Compound  Symmetry  System  Theory  Result
tetragonal BaMnNi3ZnInGeAs  P4/nmm  -  r2SCAN meta-GGA  shear modulus 31 GPa; Young's modulus 82 GPa
BiTiOsO6  Pna21  (110) surface  r2SCAN meta-GGA  valence band maximum below the vacuum level 4.49 eV